Computed values

Crystal; Space group; System; Functional; Remark; Result
ordered Sr1.5Ca0.5Zn(110) surface; P4/mmm; thickness t = 8.2 Å; HSE12s; doubtful; density of states within about 0.2 eV of the Fermi level 0.864 states/eV per atom
La2Ni3Si2(001) surface; C2/m; thickness t = 5.9 Å; r2SCAN; -; density of states within about 0.2 eV of the Fermi level 0.712 states/eV per atom
WReS4; Cm; -; MS-PBEl; -; density of states within about 0.2 eV of the Fermi level 0.459 states/eV per atom
Sc3MnC3(001) surface; Cmcm; thickness t = 11.7 Å; r2SCAN; -; density of states within about 0.2 eV of the Fermi level 0.528 states/eV per atom
ZrNiGe; P63mc; -; LDA; -; density of states within about 0.2 eV of the Fermi level 0.267 states/eV per atom
Ag2Cu7(110) surface; Immm; thickness t = 4.2 Å; r2SCAN+SOC; doubtful; density of states within about 0.2 eV of the Fermi level 0.316 states/eV per atom
FeNiGe(10-10) surface; P63/mmc; thickness t = 10.4 Å; r2SCAN; not the ground state; "density of states within about 0.2 eV of the Fermi level 0.667 states/eV per atom; spin polarisation near the Fermi level -47.19 %; largest spin moment on one atom 2.960 μB"
TaW5Mo; Fmm2; -; HISS; -; density of states within about 0.2 eV of the Fermi level 0.288 states/eV per atom